Computed values

Compound; Symmetry; System; Functional; Remark; Static ε_r; expt.
Mg2PbGeP2As2; C2; -; r2SCAN meta-GGA; doubtful; 13.9; -
orthorhombic Li3ClBr2; Imm2, No. 44; -; r2SCAN meta-GGA; -; 4.6; -
rhombohedral calcium hexafluorozirconate; R-3, No. 148; in the unit cell of CaTiF6; DFT (PBEsol); -; 6.2; -
triclinic BaCu2TiS3Se; P1, No. 1; -; r2SCAN+D3(BJ)-ATM; doubtful; 12.3; -
monoclinic silver plumbite; C2/c, No. 15; under biaxial strain of +2.4% in the (010) plane; r2SCAN meta-GGA; -; 12.8; -
tetragonal LaOF; P4/nmm; -; r2SCAN meta-GGA; -; 14.2; -
CaGeO3; Pm-3m; on the lattice of CaSiO3; r2SCAN meta-GGA; -; 17.6; CaGeO3 (perovskite, Pnma): static permittivity 25 (approximate, decompressed high-pressure phase, infrared reflectivity)
rhombohedral ZnIn2SnO6; R3, No. 146; -1.2% [0001] uniaxial strain; DFT (PBEsol); doubtful; 14.2; -
tetragonal LiZn2ScSe4; I-42m, No. 121; -; DFT (PBEsol); -; 9.6; -
tetragonal HfTiN2O; I4mm, No. 107; under biaxial strain of -1.6% in the (110) plane; r2SCAN meta-GGA; -; 21.4; -
orthorhombic ZnCd2Te3; Cmc21, No. 36; -; r2SCAN meta-GGA; -; 10.4; -
monoclinic GeInF5; C2/c, No. 15; in the unit cell of GeBiF5; DFT (PBEsol); -; 17.6; -
monoclinic barium antimonate; C2/m, No. 12; -; DFT (PBEsol); -; 11.2; -
ilmenite-type ZnTiO3; R-3; +2.25% uniaxial strain along [0001], other dimensions held; r2SCAN meta-GGA; -; 26.3; unstrained ZnTiO3 (ilmenite, R-3): static permittivity 19 (ceramic, microwave, 10 GHz)
trigonal LiCaYF6; P3, No. 143; -; DFT (PBEsol); -; 12.5; -
monoclinic FrGaS2; C2/c, No. 15; -; r2SCAN meta-GGA; -; 7.7; -
tetragonal ordered GaP0.8Sb0.2; I-4, No. 82; -; DFT (PBEsol); -; 14.1; -
tetragonal CuZnHgBS4; I-4, No. 82; -; DFT (PBEsol); doubtful; 13.2; -
zinc blende magnesium telluride; -; under biaxial strain of -0.8% in the (001) plane; DFT (PBEsol); -; 7.9; unstrained MgTe (β, wurtzite, P63mc): static permittivity 6.1
orthorhombic ordered CaS0.25Se0.75; Cmmm, No. 65; under biaxial strain of -2.4% in the (001) plane; DFT (PBEsol); -; 11.6; -
tetragonal K2AsOF5; I4mm, No. 107; -; r2SCAN+D4; -; 5.1; -
triclinic Au2SbAsS4; P1, No. 1; (010) in-plane biaxial strain of -3%, no out-of-plane cell relaxation; DFT (PBEsol); doubtful; 22.6; -
orthorhombic MgGeAsP; I212121, No. 24; -; DFT (PBEsol); doubtful; 13.2; -
hexagonal KBrF2; P63/mmc, No. 194; in the unit cell of RbBrF2; DFT-LDA; -; 6.0; -